| compound | symmetry | method | result |
|---|---|---|---|
| CsNa2Bi | R-3m | PET-OMat-S (machine-learned potential) | Voigt–Reuss–Hill shear modulus 6.36 GPa; E_Hill 15.34 GPa; elastic stiffness constant C11 32.37 GPa; elastic stiffness constant C12 8.95 GPa; elastic stiffness constant C13 0.78 GPa; elastic stiffness constant C33 9.52 GPa |
| Li2BaSnO4 | I-42m | PBEsol | Voigt–Reuss–Hill shear modulus 31.54 GPa; E_Hill 82.96 GPa; elastic stiffness constant C11 139.7 GPa; elastic stiffness constant C12 54.52 GPa; elastic stiffness constant C13 48.83 GPa |
| Ba2CdSb2 | Cmc21 | SevenNet-l3i5 (machine-learned potential) | Voigt–Reuss–Hill shear modulus 8.19 GPa; E_Hill 21.81 GPa; Poisson's ratio νH in the Hill approximation 0.332; isotropic aggregate VP 2.486 km s⁻¹; shear sound speed (polycrystalline) 1.247 km s⁻¹; Debye characteristic temperature from elastic data 122.0 K |
| C2H5F6N2As | P2_1/c | rVV10 | Voigt–Reuss–Hill shear modulus 8.59 GPa; E_Hill 22.38 GPa; Poisson's ratio νH in the Hill approximation 0.303 |